{"formula": "bare TiN(100) slab", "case": "reaction [C5H4N]* + Ru(chd)(CO)3 → [C5H4N]Ru(chd)(CO)2* + CO (Ru(chd)(CO)3 = tricarbonyl(1,3-cyclohexadiene)ruthenium) at a full inhibitor layer of pyridine (bound by pyridine → C5H4N* + ½ H2; 4.5 per nm²), surface cell area 1.78 nm²", "xc": "rev-vdW-DF2//r2SCAN+rVV10", "remark": "not checked against measurements; from a constrained structure, not a true saddle", "transition-state level, with the zero of energy at the separated reactants [eV]": 6.13}
{"formula": "bare Mo(110)", "case": "reaction Ru(dmpd)2 → C14H21Ru* + H* (by C-H scission; Ru(dmpd)2 = bis(2,4-dimethylpentadienyl)ruthenium), 1.12 nm² cell", "xc": "r2SCAN+rVV10", "remark": "this method missed its lab check on barriers", "transition-state level, with the zero of energy at the separated reactants [eV]": -4.48}
{"formula": "bare (0001) face of ruthenium", "case": "reaction [C4H10O3P]H* + RuCp2 → [C4H10O3P]Ru(C5H5)* + CpH (RuCp2 = bis(cyclopentadienyl)ruthenium) at a full inhibitor layer of butylphosphonic acid (bound by BuPO3H2 → PC4H10O3* + ½ H2; 5.7 per nm²), surface cell area 1.57 nm²", "xc": "rev-vdW-DF2//r2SCAN+rVV10", "remark": "not checked against measurements; from a constrained structure, not a true saddle; the reference layer relaxed to a lower form", "transition-state level, with the zero of energy at the separated reactants [eV]": 7.49, "E_a from the adsorbed state [eV]": 7.99}
{"formula": "a-Si3N4 slab terminated by NH2 (4.3 nm⁻²) and NH (4.3 nm⁻²)", "case": "reaction N-H* + Ru(EtCp)2 → N-Ru(EtCp)* + EtCpH (Ru(EtCp)2 = bis(ethylcyclopentadienyl)ruthenium) at a full inhibitor layer of butyltrihydroxysilane (bound by Si(nBu)(OH)3 + NH2* → SiC4H11O3* + NH3; 3.4 per nm²), surface cell area 1.16 nm²", "xc": "r2SCAN+rVV10", "remark": "not checked against measurements; from a constrained structure, not a true saddle; its edge-sharing tetrahedra may be unusually reactive; one patch of a glass that a learned potential made; the slab has a lower form", "transition-state level, with the zero of energy at the separated reactants [eV]": 5.45, "E_a from the adsorbed state [eV]": 6.41, "inhibitor-induced shift in transition-state energy (inhibited minus uninhibited surface, each at its best site) [eV]": 3.84}
{"formula": "amorphous Al2O3 surface with an OH density of 7.2 nm⁻²", "case": "reaction HfCl4 → HfCl3* + Cl*, surface cell area 1.11 nm²", "xc": "ωB97M-V//r2SCAN+rVV10", "remark": "r2SCAN+rVV10 missed its lab check on barriers; one patch of a glass that a learned potential made; other bonds change too; the slab has a lower form", "transition-state level, with the zero of energy at the separated reactants [eV]": -2.65}
{"formula": "bare (110) face of tungsten", "case": "reaction [C2H3O2]* + MoF6 → F* + [C2H3O2]MoF5* at a full inhibitor layer of acetic acid (bound by AcOH → C2H3O2* + ½ H2; 7.4 per nm²), surface cell area 1.48 nm²", "xc": "r2SCAN+rVV10", "remark": "not checked against measurements", "transition-state level, with the zero of energy at the separated reactants [eV]": 1.45, "ΔE, separated reactants → adsorbed products [eV]": -0.88}
{"formula": "amorphous SiO2 surface with an OH density of 4.1 nm⁻²", "case": "reaction Mo(cht)(CO)3 → Mo(cht)(CO)2* + CO (Mo(cht)(CO)3 = tricarbonyl(cycloheptatriene)molybdenum) at a full inhibitor layer of (dimethylamino)trimethylsilane (bound by SiMe3(NMe2) + H* → SiC3H9* + C2H7N; 2.8 per nm²), surface cell area 1.45 nm²", "xc": "HSE06-D3(BJ)//r2SCAN+rVV10", "remark": "not checked against measurements; a spectator ligand has slipped on or left its metal; from a constrained structure, not a true saddle; one patch of a glass that a learned potential made; the slab has a lower form", "transition-state level, with the zero of energy at the separated reactants [eV]": 2.34, "E_a from the adsorbed state [eV]": 3.00, "inhibitor-induced shift in transition-state energy (inhibited minus uninhibited surface, each at its best site) [eV]": 1.78}
{"formula": "bare (111) face of copper", "case": "reaction MoO2Cl2 → MoO2Cl* + Cl* at a full inhibitor layer of pyridine (bound by pyridine → C5H4N* + ½ H2; 4.7 per nm²), less one molecule per cell,, surface cell area 1.48 nm²", "xc": "r2SCAN+rVV10", "remark": "not checked against measurements; the inhibitors move aside, over an unknown barrier", "transition-state level, with the zero of energy at the separated reactants [eV]": -1.36, "E_a from the adsorbed state [eV]": 0.30, "inhibitor-induced shift in transition-state energy (inhibited minus uninhibited surface, each at its best site) [eV]": 0.01, "ΔE, separated reactants → adsorbed products [eV]": -2.00}
{"formula": "amorphous Si2N2O with 1.7 NH2, 3.4 OH and 3.4 NH per nm²", "case": "reaction N-H* + RuO4 → N-RuO3(OH)*, 1.18 nm² cell", "xc": "r2SCAN+rVV10", "remark": "this method missed its lab check on barriers; its edge-sharing tetrahedra may be unusually reactive; one patch of a glass that a learned potential made; the slab has a lower form", "transition-state level, with the zero of energy at the separated reactants [eV]": 0.78}
{"formula": "bare (111) face of platinum", "case": "reaction [C2H5O]* + Ru(tmm)(CO)3 → [C2H5O]Ru(tmm)(CO)2* + CO (Ru(tmm)(CO)3 = tricarbonyl(trimethylenemethane)ruthenium) at a full inhibitor layer of ethanol (bound by EtOH → C2H5O* + ½ H2; 4.2 per nm²), surface cell area 1.67 nm²", "xc": "rev-vdW-DF2//r2SCAN+rVV10", "remark": "not checked against measurements; an unconfirmed saddle; the reference layer relaxed to a lower form", "transition-state level, with the zero of energy at the separated reactants [eV]": 1.29, "E_a from the adsorbed state [eV]": 1.67}
{"formula": "amorphous HfO2 surface with an OH density of 6.7 nm⁻²", "case": "reaction Hf(NMe2)4 → HfC8H24N4(H)* (in which the surface's O-H bond parts, with what it took from the surface in brackets; Hf(NMe2)4 = tetrakis(dimethylamido)hafnium) at a full inhibitor layer of (diethylamino)trimethylsilane (bound by SiMe3(NEt2) + H* → SiC3H9* + C4H11N; 2.5 per nm²), surface cell area 1.19 nm²", "xc": "optB88-vdW//r2SCAN+rVV10", "remark": "not checked against measurements; one patch of a glass that a learned potential made", "transition-state level, with the zero of energy at the separated reactants [eV]": -0.76, "E_a from the adsorbed state [eV]": 0.39, "inhibitor-induced shift in transition-state energy (inhibited minus uninhibited surface, each at its best site) [eV]": 1.52}
{"formula": "OH-terminated disordered RuO2 layer on Ru(0001) at 3.8 OH/nm², modelling native ruthenium oxide", "case": "reaction HfCl4 → HfCl3* + Cl* at a full inhibitor layer of bis(dimethylamino)dimethylsilane (bound by SiMe2(NMe2)2 + H* → SiC4H12N* + C2H7N; 1.9 per nm²), less one molecule per cell,, surface cell area 1.57 nm²", "xc": "rev-vdW-DF2//r2SCAN+rVV10", "remark": "not checked against measurements; its electronic state is in doubt; one patch of a glass that a learned potential made", "transition-state level, with the zero of energy at the separated reactants [eV]": -1.70, "E_a from the adsorbed state [eV]": 0.03, "inhibitor-induced shift in transition-state energy (inhibited minus uninhibited surface, each at its best site) [eV]": -0.06, "ΔE, separated reactants → adsorbed products [eV]": -2.63}